Calculated properties

r²SCAN gives palladium rhodium oxide (PdRhO4) (space group #10) a theoretical density of 7.27 g/cm³, an energy above the convex hull of competing phases of 13 meV per atom, a cohesive energy of the solid of 4.17 eV per atom and an electronic density of states at the Fermi level N(EF) of 0.26 per eV per atom.